DFT results

compound	method	remark	E$_a$ from the adsorbed reactant [eV]
scission of surface-bound SiHCH$_3$ into surface-bound CH$_3$ and SiH on Mo(110)	rev-vdW-DF2	this method missed its lab check	1.06